Calculations on Ge4La3Ni7 in C2/m with DFT-r2SCAN yield a volume of 16.8 Å³/atom.